DFT results

crystal & case & functional & remark & result \\
\hline
Si→Ga substitution at the NiSi(001)/Si(001) junction interface & sheet concentration of 1.12×10¹⁴ atoms/cm² & DFT-HSE06 & an idealized interface; the same calculation in r2SCAN failed its lab check & electron barrier 0.83 eV; hole barrier 0.32 eV \\
RuGa2(111)/Ba3V2O8(01-12) heterojunction & - & r2SCAN+rVV10 with HSE06 band edges & - & valence offset (film less substrate) 4.52 eV; conduction offset (film less substrate) -0.23 eV \\